Simulation summary

formula	symmetry	system	functional	remark	result
ordered Zr0.5Ti0.5PCl	-	2D form, both in-plane lattice constants changed by +0.5%	r2SCAN	doubtful	ionisation energy 5.78 eV
rhombohedral Li2Nb2O3S3	R3	-	SevenNet-l3i5 (machine-learned potential)	-	mean atomic volume 15.2 A^3/atom